Simulation summary

At the r²SCAN on HSE06 geometries level, the S<sub>O</sub>–Nb<sub>Hf</sub> pair in monoclinic HfO<sub>2</sub> (charge 0, spin 1/2, on the O site with 3 Hf at a mean 2.08 Å, about C1 symmetry, nucleus: O with 2 Hf at 2.07 to 2.08 Å and 1 Nb at 2.09 Å, 2.09 Å from the atom with the most spin) (remark: in a test radical the isotropic part was over 25% off the all-electron value) shows an isotropic ¹⁷O hyperfine coupling a of -1.66 MHz and an axial ¹⁷O hyperfine coupling b (A∥ = a + 2b) of -3.95 MHz.
According to DD-PBE0 on HSE06 geometries, Cd<sub>Zr</sub> in monoclinic ZrO<sub>2</sub> in P2<sub>1</sub>/c, no. 14 (charge -1, spin 1/2, about C1 symmetry, nucleus: O with 2 Zr at 2.10 to 2.15 Å, 1 O at 2.39 Å and 1 Cd at 2.48 Å, with the most spin) (remark: this charge is never the stable one) has an isotropic ¹⁷O hyperfine coupling a of -38.8 MHz, an axial ¹⁷O hyperfine coupling b (A∥ = a + 2b) of -108 MHz, a quadrupole coupling eQVzz/h of ¹⁷O of -12.7 MHz and a net spin on the atom (in its Voronoi cell) of 0.700 electrons.
At the r²SCAN on HSE06 geometries level, Ga on Al's site next to Mg on Al's site in α-Al2O3 in R-3c (charge +2, spin 3/2, about C1 symmetry, nucleus: O with 3 Al at 1.90 to 2.00 Å, with the most spin) (remark: in a test radical the isotropic part was over 25% off the all-electron value) shows an isotropic ¹⁷O hyperfine coupling a of -31.8 MHz and an axial ¹⁷O hyperfine coupling b (A∥ = a + 2b) of -36.2 MHz.